r2SCAN run on wurtzite Al0.83Sc0.17N containing 12.5 at.% lutetium relative to total cations, zero stress, single Al34Sc8Lu6N48 SQS, homogeneous polarization switching via the nonpolar h-BN-like phase (remark: the same calculation in r2SCAN+rVV10 missed its lab check; real films switch at far lower fields) finished: intrinsic Ec from the steepest slope of the path (forward) = 17.5 MV/cm, intrinsic Ec from the steepest slope of the path (backward) = 18.8 MV/cm
r2SCAN run on polar orthorhombic (Pca21) HfO2 with Y on 6.25% of the cation sites, Ce on 3.12% of the cation sites and compensating vacancies on 1.56% of the O sites, stress-free, one quasi-random Hf29Y2CeO63 cell, uniform polarization reversal through the tetragonal structure (remark: the same calculation in r2SCAN+rVV10 missed its lab check; real films switch at far lower fields) finished: intrinsic Ec from the steepest slope of the path (forward) = 14.1 MV/cm, intrinsic Ec from the steepest slope of the path (backward) = 10.9 MV/cm
LDA run on Hf0.5Zr0.5O2 (polar orthorhombic, Pca2_1) co-doped with Gd on 3.12% and Ga on 3.12% of cation sites, with charge-compensating vacancies on 1.56% of the O sublattice, zero stress, one Hf15Zr15GdGaO63 SQS supercell, coherent switching, oxygen moving across the cation planes, Pbcm pathway (remark: the same calculation in r2SCAN+rVV10 missed its lab check; real films switch at far lower fields) finished: intrinsic Ec from the steepest slope of the path (forward) = 16.3 MV/cm, intrinsic Ec from the steepest slope of the path (backward) = 15.7 MV/cm
LDA run on wurtzite Al0.67Sc0.33N containing 8.33 at.% boron relative to total cations, uniform switching path through layered-hexagonal, (0001) film, ε_biax = 0%, one quasirandom Al28Sc16B4N48 cell (remark: the same calculation in r2SCAN+rVV10 missed its lab check; real films switch at far lower fields) finished: intrinsic Ec from the steepest slope of the path (forward) = 17.7 MV/cm, intrinsic Ec from the steepest slope of the path (backward) = 22.5 MV/cm